Simulation summary

When F-43m InP(110) on Pnma NdScO3(001) is calculated with r2SCAN+rVV10, the interface separation energy is 1.33 J/m2, the minimum interfacial distance is 2.15 Å and the interface dipole potential is 1.36 eV.

When PrMg2(100) [Fd-3m]/AgLaOS(102) [P4/nmm] is calculated with r2SCAN+rVV10 (remark: this method failed a lab check: work of separation), the interface separation energy is 1.51 J/m2.

We ran r2SCAN+rVV10 on V2AlC(10-10) [P63/mmc]/CuScS2(11-20) [P3m1] (remark: this method failed a lab check: work of separation) and found that its interface separation energy is 1.19 J/m2.

When V3Ge(100) [Pm-3n]/TiRu(100) [Pm-3m] is calculated with r2SCAN+rVV10, the interface separation energy is 4.73 J/m2, the minimum interfacial distance is 2.37 Å and the contact potential across the interface is -0.11 eV.

We ran r2SCAN+rVV10 on the Mg(0001)/Ti-terminated aluminium diboride-structured TiB2(0001) interface and found that its work of interfacial separation per unit area is 2.74 J/m2, its work of adhesion (capped at twice the metal surface energy) is 1.33 J/m2, its equilibrium wetting angle θ_eq is 0 deg and its separation between the metal and substrate slabs is 2.59 Å.

When C2/m NbSb2(20-1) on Cmcm LaRh(010) is calculated with r2SCAN+rVV10, the interface separation energy is 1.63 J/m2, the minimum interfacial distance is 2.60 Å and the contact potential across the interface is 2.11 eV.

When YRh2(110) [Fd-3m]/Na2PtO2(011) [Immm] is calculated with r2SCAN+rVV10 (remark: this method failed a lab check: work of separation), the interface separation energy is 1.26 J/m2.

When V3Si(100) [Pm-3n]/Ba2ZnBi2(010) [Ibam] is calculated with r2SCAN+rVV10 (remark: this method failed a lab check: work of separation), the interface separation energy is 1.27 J/m2.

When the Al(001)/CrB-structured TaB(101) interface is calculated with r2SCAN+rVV10, the work of interfacial separation per unit area is 3.24 J/m2, the work of adhesion (capped at twice the metal surface energy) is 2.39 J/m2, the equilibrium wetting angle θ_eq is 0 deg and the separation between the metal and substrate slabs is 1.56 Å.

When BaNb4O6(001) [P4/mmm]/NbB(001) [Cmcm] is calculated with r2SCAN+rVV10, the interface separation energy is 2.74 J/m2, the minimum interfacial distance is 2.08 Å and the contact potential across the interface is -0.18 eV.

We ran r2SCAN+rVV10 on MoP(10-10) [P-6m2]/Si2CN4(100) [Aea2] (remark: this method failed a lab check: work of separation) and found that its interface separation energy is 1.06 J/m2.

When YInO3(11-20) [P63cm]/HfGeTe4(010) [Cmc21] is calculated with r2SCAN+rVV10, the interface separation energy is 0.26 J/m2, the minimum interfacial distance is 3.09 Å and the interface dipole potential is 0.30 eV.